Computed values

formula & symmetry & case & functional & remark & hole mass (harmonic mean over directions) [m_e] \\
\hline
RbGaS$_2$ & No. 40 & - & r2SCAN & doubtful & 1.894 \\
Zn2PN3 & Cmc21 & - & r2SCAN & - & 0.847 \\
Li$_2$Lu$_2$Pd$_2$SiGe & No. 160 & (1+1) SL & TPSS & - & 0.224 \\
Rb$_2$SrCaAs$_2$ & No. 115 & - & SCAN & - & 1.091 \\